DFT results

Ca3Se2Te (P-3m1)
functional: SOGGA
formation energy: -1.8 eV atom⁻¹

ZrPd5As (P4/mmm)
functional: r2SCAN+rVV10
formation energy: -0.7 eV atom⁻¹

BaRaCaSeO6 (F-43m)
functional: vdW-DF2
formation energy: -2.4 eV atom⁻¹

NbCu2Pt (P4/mmm)
functional: HSE06
remark: doubtful: it includes the strain energy of another functional's geometry
formation energy: 0.0 eV atom⁻¹

TaNb2Pt3Al6 (Cmmm)
functional: MS2
remark: doubtful: it includes the strain energy of another functional's geometry
formation energy: -0.6 eV atom⁻¹

NiAlP (F-43m)
functional: r2SCAN+rVV10
formation energy: -0.6 eV atom⁻¹

CaNaSCl (R3m)
functional: r2SCAN+rVV10
formation energy: -2.2 eV atom⁻¹

TiSnPtSe6 (P312)
functional: r²SCAN
remark: doubtful: it includes the strain energy of another functional's geometry
formation energy: -0.7 eV atom⁻¹